{"formula": "SrInAlS4", "sg": "P4/nbm", "case": "lattice fixed to that of SrGaAlS4", "xc": "hybrid DFT (HSE06)", "average nearest-neighbour interatomic distance [Å]": 2.399, "average of the 4 shortest interatomic distances from the In site [Å]": 2.431}
{"formula": "Sr6CTeCl6", "sg": "P4/mmm", "case": "lattice fixed to that of Ca6CTeCl6", "xc": "DFT (r2SCAN)", "average nearest-neighbour interatomic distance [Å]": 2.749, "average Sr-site bond length (first coordination sphere) [Å]": 2.825}
{"formula": "AlGa2N3", "sg": "Cmc21", "case": "-4.5% uniaxial strain along [001], other dimensions held", "xc": "DFT-PBEsol", "average nearest-neighbour interatomic distance [Å]": 1.880, "shortest N–neighbor distance in the first coordination shell [Å]": 1.859, "longest N–X distance (X = first-shell neighbor) [Å]": 1.925}
{"formula": "WB2", "sg": "P6/mmm", "case": "on the lattice of MnB2", "xc": "DFT-PBEsol", "average nearest-neighbour interatomic distance [Å]": 1.899, "average of the 12 shortest interatomic distances from the W site [Å]": 2.247}